Calculated properties

| compound | system | method | remark | log10 of the uptake rate on TiN(100) over that on Si3N4 (150 °C) | log10 of the uptake rate on TiN(100) over that on Si3N4 (250 °C) | log10 of the uptake rate on TiN(100) over that on Si3N4 (350 °C) |
|---|---|---|---|---|---|---|
| bare TiN(100) compared with a-Si3N4 terminated by 4.3 NH2 and 4.3 NH groups per nm² | initial uptake of bis(N,N'-diisopropylacetamidinato)cobalt with no inhibitor, precursor partial pressure 10 Pa | transition-state theory on optB88-vdW//r²SCAN+rVV10 (no better than guessing on published processes) | r2SCAN+rVV10 missed its lab check on sticking probabilities; first steps on ideal surfaces, not a film's selectivity; one patch of a glass that a learned potential made; the slab has a lower form; this approach missed its lab check on selectivity; uptake on Si3N4 may be too high; uptake on TiN(100) may be too high | 0.8 | 1.1 | 1.5 |